SevenNet-0 (machine-learned potential) run on CaPbCl4 (P4/mmm) finished: frequency of the lowest Γ-point optical mode (negative values denote imaginary frequencies) = 21.30 1/cm
DFT (PBEsol) run on MgAl₂GeN₄ (Pm, monoclinic) finished: frequency of the lowest Γ-point optical mode (negative values denote imaginary frequencies) = 164.8 1/cm, average high-frequency dielectric constant = 4.923, orientationally averaged refractive index in the long-wavelength limit = 2.219
rVV10 run on CuAu-ordered CuAlSe₂ (P-4m2, tetragonal), -1.6% uniaxial strain along [110] finished: frequency of the lowest Γ-point optical mode (negative values denote imaginary frequencies) = 17.01 1/cm
DFT (PBEsol) run on SnGe₂S₆ (C2/c, monoclinic), on the lattice of SnGe2Se6 finished: frequency of the lowest Γ-point optical mode (negative values denote imaginary frequencies) = 16.40 1/cm, average high-frequency dielectric constant = 5.781, orientationally averaged refractive index in the long-wavelength limit = 2.404
DFT (PBEsol) run on VMn3Sn2C2 (P3m1) finished: frequency of the lowest Γ-point optical mode (negative values denote imaginary frequencies) = 76.56 1/cm
hybrid DFT (HSE06) run on RuAu (P-3m1) finished: frequency of the lowest Γ-point optical mode (negative values denote imaginary frequencies) = 36.11 1/cm
DFT (PBEsol) run on Ga₂Te₅ (I4/m, tetragonal), +0.75% uniaxial strain along [100] finished: frequency of the lowest Γ-point optical mode (negative values denote imaginary frequencies) = 59.77 1/cm
DFT (r2SCAN) run on RbCdInI₆ (P312, trigonal) finished: frequency of the lowest Γ-point optical mode (negative values denote imaginary frequencies) = 29.49 1/cm, average high-frequency dielectric constant = 3.706, orientationally averaged refractive index in the long-wavelength limit = 1.925